Computed values

crystal, system, method, remark, C_Q(⁷¹Ga) [MHz], electric field gradient asymmetry parameter
InGaZnO₄ (amorphous), "Ga atom (bonded to 5 O; to 6 O without the defect; 2.54 Å from the defect) at an O vacancy (charge 0; the missing O was bonded to 1 In, 2 Ga and 1 Zn; nearest metals In at 1.6 Å, Zn at 2.0 Å, Ga at 2.3 Å, Ga at 2.5 Å and Ga at 2.8 Å)", r²SCAN, such values missed their lab check; a learned potential made the glass, -17.3, 0.85